PdCoMn2 (P4/mmm) by r²SCAN => formation energy -0.34 eV per atom
GaInAsSb (R3m) by GGA-PBE => formation energy -0.21 eV per atom
TaSiC2 (P63mc) by optB88-vdW (remark: doubtful: it includes the strain energy of another functional's geometry) => formation energy -0.06 eV per atom
VYN2Br2 (R3m) by GGA-PBE (remark: doubtful: it includes the strain energy of another functional's geometry) => formation energy -1.29 eV per atom
B2NP (P3m1) by GGA-PBEsol => formation energy -0.42 eV per atom
AgScCs2Cl6 (P4/mmm) by GGA-PBE (remark: doubtful: it includes the strain energy of another functional's geometry) => formation energy -1.81 eV per atom
HgNi2Si (P4/mmm) by PET-OMat-S (machine-learned potential) => formation energy -0.18 eV per atom
B2 RhFe (Pm-3m) by SCAN => formation energy -0.29 eV per atom
rock-salt ScN by LAK => formation energy -2.11 eV per atom; vs measured: formation enthalpy -284.5 kJ/mol (single crystal, 298 K)
NaGe2 (P-3m1) by GGA-PBE => formation energy -0.03 eV per atom
MnPt8Fe7 (Cmmm) by AM05 (remark: doubtful: it includes the strain energy of another functional's geometry) => formation energy -0.20 eV per atom
MoSSe (P-3m1) by MACE-MPA-0+D3(BJ) (machine-learned potential) => formation energy -0.83 eV per atom